DFT results

| formula | case | method | remark | result |
|---|---|---|---|---|
| bare Si(100) in the p(2×2) buckled-dimer reconstruction | O atom (bonded to H and O) of intact adsorbed H2O2, coverage 0.85 per nm² | PBEsol ΔSCF on r²SCAN+rVV10 geometries | at best metastable, as a reacted form is lower; less sure, as electrons probably drifted into a level that the hole pulls down | core-level O 1s binding energy (from the vacuum level of the adsorbate-free surface, calibrated to one measured line) 537.21 eV |
| bare (101)-oriented anatase TiO2 substrate | ordered monolayer of the thiol C10H5F17S (R-SH → RS* + H*, R = 1H,1H,2H,2H-perfluorodecyl, H* on a surface anion), 2.07 molecules per nm², 2 per cell | r²SCAN+rVV10 on rev-vdW-DF2 geometries | this kind of calculation missed its lab check; such changes were mostly too negative; protons moved, so the layer isn't quite the equation's product | change in work function on coating (the step in the vacuum level, with no band bending) -0.26 eV |
| Al2O3(0001) (α phase, clean surface) | N atom (in C4H12NSi; bonded to 2 C and Si, and to Al of the surface) of the adsorbed product of the step SiMe2(NMe2)2 → SiMe2(NMe2)* + NMe2*, coverage 0.73 per nm² | r²SCAN ΔSCF on r²SCAN+rVV10 geometries | its lab check passed, but had no case like this; the product may have lower forms | core-level N 1s binding energy (from the vacuum level of the adsorbate-free surface, calibrated to one measured line) 404.61 eV |
| Cl-adsorbed Ru(0001) (θ = 5.3 Cl/nm², initially adsorbate-free surface) | reaction HCl(g) → Cl(surface) + 1/2 H2(g), 0.76 nm² cell | r²SCAN+rVV10 | this method missed its lab check | mean reaction energy (from zero up to this coverage) -1.90 eV |